DFT results

The band of the O-H stretch of hydrogen-bonded OH bonded to Si (the higher in wavenumber of 2 such; one mode per cell) at the reacting site after the step O-H* + SiMe3(NMe2) → O-SiMe3* + HNMe2 on α-quartz SiO2(0001) covered with geminal silanols at a density of 9.7 nm⁻² (simulation cell of 1.4 nm²) was studied in r²SCAN+rVV10 (remark: such values missed their lab check in r2SCAN+rVV10; the product may have lower forms; rough for a hydrogen-bonded group), where its anharmonic frequency (Morse estimate) equals 3271 cm-1.